- ordered SnS0.5Se1.5 in No. 8, 2D form, 3L: PBE+D3(BJ) (remark: doubtful) electron band mass 0.42 m₀
- Sb4S3Te2Se in Pm: r²SCAN electron band mass 0.27 m₀
- lead(II) oxide (PbO) in No. 31, 2D form, 2L: r2SCAN+D3(BJ) electron band mass 0.30 m₀
- PZT 50/50 (Pb2ZrTiO6) in No. 123: PBEsol+U electron band mass 0.27 m₀
- ordered WSe1.5S0.5 in No. 8: r2SCAN+D3(BJ) (remark: doubtful) electron band mass 0.55 m₀
- Zn3CdMg2O6 in No. 5: PBE electron band mass 0.21 m₀
- Cs2LiGaH4F2 in C2/m: r²SCAN electron band mass 0.61 m₀
- Al8As3PSb4 in No. 160: rSCAN electron band mass 0.15 m₀
- InGaAl2O6 in R3: PBEsol+D3(BJ) electron band mass 0.31 m₀
- α-Hg2MoO4 in C2/c, sheet, 1 layer: r2SCAN+rVV10 electron band mass 0.51 m₀
- SnSiGe2O8 in P-1: PBE electron band mass 0.19 m₀
- Al7P3Sb4 in No. 5: vdW-DF-cx (remark: doubtful) electron band mass 0.33 m₀
- RbCsH4P2O8 in No. 6: PBE electron band mass 0.50 m₀
- InAlGa2S6 in No. 146: r²SCAN electron band mass 0.14 m₀
- VGaC2 in No. 186: PBEsol electron band mass 0.64 m₀
- Cs2FI in No. 127: PBE electron band mass 0.39 m₀
- BiSb3Se2Te4 in No. 6: TASK electron band mass 0.20 m₀
- Hf3Sn2GeSi2O16 in No. 25: PBE electron band mass 0.34 m₀
- PbZrBa2O6 in No. 225: PBEsol electron band mass 0.37 m₀
- boron arsenide (BAs) in No. 156, 2D form, 3L: LDA electron band mass 0.29 m₀
- lead sulfide (PbS), 2D form: optB88-vdW electron band mass 0.17 m₀
- HfTiSiGeO8 in I-4m2: PBE (remark: doubtful) electron band mass 4.87 m₀
- Hf3Ge2SiN8 in No. 12: PBEsol electron band mass 0.48 m₀
- ordered Mo0.75W0.25O3 in No. 1: PBE+rVV10L+U electron band mass 0.82 m₀
- HfSSe in No. 12, 2D form, 3L: LDA (remark: doubtful: the gap is so narrow that the bands may be inverted) electron band mass 0.30 m₀
- 2H-SnS2 in P-3m1: r2SCAN+rVV10 electron band mass 0.43 m₀
- Ag4I3Br in Pm-3m: vdW-DF2 electron band mass 0.22 m₀
- Cs2NbSbW2O12 in No. 12: PBEsol (remark: doubtful) electron band mass 2.52 m₀
- ordered SnS1.4Se0.6 in No. 8: PBE+D3(BJ) (remark: doubtful) electron band mass 0.45 m₀
- Se2S in No. 5: LDA electron band mass 0.13 m₀
- NbTaAl2O8 in No. 8: WC (remark: doubtful) electron band mass 2.73 m₀
- NbVO5 in No. 12: r²SCAN electron band mass 0.68 m₀